Within r²SCAN, O trapped at a vacancy of Si in Mo3Si (Pm-3n) (4 Mo adjacent to O, one Mo atom relocated from its regular position to one of the Si sites) is found to have a shortest O-Mo distance of 2.04 Å and a distance of O from the nearest ideal Mo site (a vacated one) of 1.21 Å.
Within PBEsol on HSE06 geometries, the B_{Si}-N_{O} complex in low quartz (SiO2) (charge +1, spin 1/2, about C1 symmetry, nucleus: Si with 3 O at 1.59 to 1.60 Å and 1 N at 1.89 Å, 1.89 Å from the atom with the most spin) is found to have a net spin on the atom (in its Voronoi cell) of 0.004 electrons.
Si(CH3)3–CH3 + OH⁻(aq) (Si–C cleavage, low-k SiCOH cluster model) (3 additional explicit water molecules, 1 M etchant, direct pathway without adduct formation) was studied in PBE0-D3(BJ)/SMD//B3LYP-D4 (remark: this method missed its lab check; B3LYP-D4 and ωB97M-V disagree, so the saddle may be misplaced), where its Gibbs energy barrier at 25 °C (largest rise from the reactants or any minimum reached first) equals 182.9 kJ/mol and its log10 of the Eyring rate per bond in s⁻¹ (25 °C, 1 mol/L of etchant) equals -19.3.
the gas-phase dissociation Hf(vinyl)(OMe)3 → Hf(vinyl)(OMe)2 + OCH3 was studied in ωB97M-V//ωB97X-D3(BJ) (remark: not checked against measurements), where its bond dissociation energy at 0 K equals 5.26 eV.
Within r²SCAN, polar o-ZrO2 with 6.25% of the cations replaced by Ge (Zr30Ge2O64 SQS (one configuration), (001) film strained biaxially by 0%, collective polarization reversal with role reversal of polar and spacer layers) (remark: the same calculation in r2SCAN+rVV10 missed its lab check; real films switch at far lower fields) is found to have an intrinsic coercive field from the path's steepest slope (forward) of 4.8 MV/cm and an intrinsic coercive field from the path's steepest slope (backward) of 4.9 MV/cm.
The reaction O-H* + Ru(tmm)(CO)3 → O-Ru(CO)3(tmm·H)* (Ru(tmm)(CO)3 = tricarbonyl(trimethylenemethane)ruthenium) at a full inhibitor layer of acetic acid (bound by AcOH + OH* → C2H3O2* + H2O; 6.7 per nm²), less one molecule per cell, on amorphous HfO2 film surface with an areal OH density of 6.7/nm² (in-plane cell area 1.19 nm²) was studied in r2SCAN+rVV10 (remark: a surface atom is drawn up, over an unknown barrier; an unconfirmed saddle; one patch of a glass that a learned potential made), where its reacting H-C distance at the transition state equals 1.37 Å, its reacting Ru-O distance at the transition state equals 2.17 Å, its reacting O-H distance at the transition state equals 1.23 Å and its reacting Ru-C distance at the transition state equals 3.25 Å.
Within r2SCAN-D4//PBE0-D3(BJ), the gas-phase reaction SiCpH3 → SiCpH2 + H is found to have a bond dissociation enthalpy at 298 K of 362.3 kJ/mol.
Within RPBE + harmonic transition-state theory on rescaled r2SCAN geometries and vibrations, diffusion of interstitial H in ZrB2 (P6/mmm) (over-barrier hopping only, D_min direction [001]) (remark: not checked against measurements) is found to have a log10 of the diffusivity in m²/s (100 °C) of -20.2, a log10 of the diffusivity in m²/s (400 °C) of -13.8, a log10 of the diffusivity in m²/s (800 °C) of -10.9, an activation energy of diffusion (Arrhenius slope at 400 °C) of 1.07 eV and a log10 of the diffusion prefactor D0 in m²/s (400 °C) of -5.9.